First-principles data

Ta<sub>3</sub>Mo<sub>3</sub>C<sub>4</sub>N<sub>2</sub> in P2 by OFR2 (remark: doubtful: it includes the strain energy of another functional's geometry) -> enthalpy of mixing ΔH<sub>mix</sub> from the Pmm2 end members TaMoN<sub>2</sub> and TaMoC<sub>2</sub> -110.7 meV atom⁻¹